{"compound": "WMoS3Se", "space_group": "Imm2", "method": "PBE0", "theoretical widest gap near the Fermi level [eV]": 1.579, "theoretical gap between filled and empty levels [eV]": 1.579}
{"compound": "Ga6AsSb5", "space_group": "#5", "system": "neutral F interstitial, 36-atom cell", "method": "HSE06", "theoretical widest gap near the Fermi level [eV]": 0.628, "theoretical gap between filled and empty levels [eV]": 0.000}